First-principles data

solid CH8BN (SMILES [BH3-][NH2+]C) (molecular crystal, space group Pnma, 4 formula units per primitive cell) was studied in rev-vdW-DF2 (remark: this method missed its lab check on differences between like compounds; probably too high, as the crystal has no thermal expansion or disorder), where its entropy of sublimation at 298 K and 1 bar equals 176 J/(mol K). solid WF6 (molecular crystal, space group Pnma, 4 formula units per primitive cell) was studied in rev-vdW-DF2 (remark: this method missed its lab check on differences between like compounds; probably too high, as the crystal has no thermal expansion or disorder; the volume may be wrong, to judge by measurements), where its entropy of sublimation at 298 K and 1 bar equals 153 J/(mol K). the formation of gas-phase ZnCl$_2$ from crystalline ZnCl$_2$ (framework structure, space group P21/c, 12 formula units per primitive cell) was studied in rev-vdW-DF2 (remark: this method missed its lab check on differences between like compounds; probably too high, as the crystal has no thermal expansion or disorder), where its entropy of sublimation at 298 K and 1 bar equals 165 J/(mol K). Within rev-vdW-DF2, the sublimation Ga2Cl4H2(s) → Ga2Cl4H2(g) (molecular crystal, space group C2/c, 2 formula units per primitive cell) (remark: this method missed its lab check on differences between like compounds; probably too high, as the crystal has no thermal expansion or disorder; a very soft mode may overstate the entropy and pressure) is found to have an entropy of sublimation at 298 K and 1 bar of 198 J/(mol K). solid-phase SiBr$_4$ (molecular crystal, space group Pa-3, 8 formula units per primitive cell) was studied in rev-vdW-DF2 (remark: this method missed its lab check on differences between like compounds; probably too high, as the crystal has no thermal expansion or disorder), where its entropy of sublimation at 298 K and 1 bar equals 159 J/(mol K). solid W(acac)(OMe)3O (molecular crystal, space group P21/c, Z = 4 in the primitive cell) was studied in rev-vdW-DF2 (remark: this method missed its lab check on differences between like compounds; probably too high, as the crystal has no thermal expansion or disorder), where its entropy of sublimation at 298 K and 1 bar equals 243 J/(mol K). the sublimation In3(C2H6Sb)3(Me)6(s) → In3(C2H6Sb)3(Me)6(g) (C2H6Sb has SMILES [CH3][Sb-][CH3]) (molecular crystal, space group P21/c, Z = 4 in the primitive cell) was studied in rev-vdW-DF2 (remark: this method missed its lab check on differences between like compounds; probably too high, as the crystal has no thermal expansion or disorder; a very soft mode may overstate the entropy and pressure), where its entropy of sublimation at 298 K and 1 bar equals 349 J/(mol K). Within rev-vdW-DF2, Ta$_4$F$_{20}$ sublimation to TaF$_5$ vapor (per 1/4 mol of Ta$_4$F$_{20}$) (molecular crystal, space group C2/m, Z = 1 in the primitive cell) (remark: this method missed its lab check on differences between like compounds; probably too high, as the crystal has no thermal expansion or disorder; a very soft mode may overstate the entropy and pressure) is found to have an entropy of sublimation at 298 K and 1 bar of 186 J/(mol K).